Calculated properties

MoIn (P2_1/m) / r²SCAN / mean density of states in a window of roughly ±0.2 eV centred on E_F: 0.601 states/eV per atom / ⟨v_F⟩: 4.812 10⁵ m/s / Drude ħω_p (rms average over x, y and z): 4.861 eV / direction-averaged ρλ: 11.40 10⁻¹⁶ Ω m²
BaRhAsO6 (P312) / r²SCAN / V/N: 14.3 A^3/atom
Ca2Au3Si (R-3m) / GGA-PBEsol / ρ(300 K): 17.1 μΩ-cm
Ti3Si2 (P4/mbm) / r²SCAN / mean density of states in a window of roughly ±0.2 eV centred on E_F: 0.762 states/eV per atom
InAl2NAs2 (P3m1) / rMS-RPBEl / V/N: 20.7 A^3/atom
InGa (Fd-3m) / TPSS / V/N: 22.5 A^3/atom
MgGa2SiSb4 (I-42m) / GGA-PBEsol (remark: doubtful: two programs disagree under PBEsol) / lattice thermal conductivity in the c direction at room temperature: 10.19 W/m·K
SrPt2Hg3 (P6/mmm) / HSE / calculated bandgap energy: 0.00 eV
CoCu5 (Cmmm), in the PdCu5 lattice / r²SCAN / average nearest-neighbor distance: 2.562 Å / Co-site bond length averaged over the 12 nearest neighbours: 2.575 Å
Y3C (R-3m) / r²SCAN / mean density of states in a window of roughly ±0.2 eV centred on E_F: 1.099 states/eV per atom / ⟨v_F⟩: 1.785 10⁵ m/s / Drude ħω_p (rms average over x, y and z): 2.375 eV / intraband plasma energy for polarisation parallel to the basal plane: 2.353 eV / ω_p ∥ c: 2.418 eV / direction-averaged ρλ: 21.82 10⁻¹⁶ Ω m²
TiCd2 (P6/mmm) / DFT-LDA / transverse elastic wave velocity in the polycrystal: 2.473 km/s / Debye characteristic temperature from elastic data: 313.9 K
Ti2RuMoN4 (P-6m2) / PET-OMAD-S (machine-learned potential) (remark: without LO-TO splitting) / ω_max(Γ): 595 cm^-1